1. alpha-manganese sulfate: HSEsol formation energy -1.81 eV atom⁻¹; vs experiment: formation enthalpy -254.18 kcal/mol (298 K, calorimetry)
2. PbFe12O19 in P63/mmc, on the r2SCAN+U structure: r2SCANh calculated bandgap energy 2.30 eV; vs experiment: band gap 2.3 eV (n-type electrode)
3. tetragonal thallium monoselenide: r2SCAN+rVV10 unit cell dimension a 8.023 Å, c 7.027 Å; vs experiment: a = 8.02, c = 7 Å (tetragonal, single crystal, X-ray diffraction)
4. Rb3Ti3O(PO4)3(P2O7) in Pca2_1: r2SCAN+D4 atomic volume 13.8 Å3/atom